{"compound": "Y5ScN6", "space_group": "No. 12", "system": "(010) surface, 5.1 Å thick layer", "method": "HISS", "electron affinity [eV]": 2.24}
{"compound": "ordered In0.5Al0.5P", "space_group": "No. 25", "system": "neutral oxygen interstitial (O_i), pure-element reservoirs, 24-atom supercell", "method": "HSE06", "remark": "doubtful: it includes the strain energy of another functional's geometry", "formation energy [eV]": -2.11}